According to GGA-PBEsol, ruthenium (Fm-3m) (sheared along [100] on (001), cell otherwise free to relax) (remark: not checked against measurements; in r2SCAN an instability sets in before the peak) has an engineering shear strain at peak shear stress of 21.9 %.

At the r²SCAN level, equiatomic iron-cobalt (Pm-3m) (sheared along [1-11] on (110), cell otherwise free to relax) (remark: not checked against measurements) shows an engineering shear strain at peak shear stress of 21 %.

At the RPBE level, Pd2Al3 (P-3m1) (D5₁₃ structure, (0001)[-12-10] shear, all other stress components relaxed) (remark: not checked against measurements; the indices depend on the axes' setting, which may be turned 180° about c from the usual one) shows an engineering shear strain at peak shear stress of 16.9 %.

According to r²SCAN, IrAl3 (P63/mmc) (Na3As-type structure, in shear on (0001) along [-12-10], other stresses relaxed) (remark: not checked against measurements; in r2SCAN an instability sets in before the peak) has an engineering shear strain at peak shear stress of 28 %.

According to GGA-PBEsol, sodium chloride (Fm-3m) (sheared along [110] on (001), cell otherwise free to relax) (remark: not checked against measurements) has an engineering shear strain at peak shear stress of 31.5 %.